Computed values

Ta<sub>3</sub>CuAl<sub>2</sub>C in Fd-3m, cubic
functional: DFT-r2SCAN
electric field gradient V<sub>zz</sub> at C: -0.52 ×10²¹ V/m²
C quadrupolar asymmetry parameter η<sub>Q</sub>: 0.00

HfO<sub>6</sub>RuSr<sub>2</sub> in Fm-3m, #225
functional: DFT-r2SCAN
plasma frequency: 2.34 eV
root-mean-square Fermi velocity: 3.31 ×10⁵ m/s
electrical resistivity times electron MFP: 30.7 ×10⁻¹⁶ Ω m²
degree of transport spin polarisation: -100 %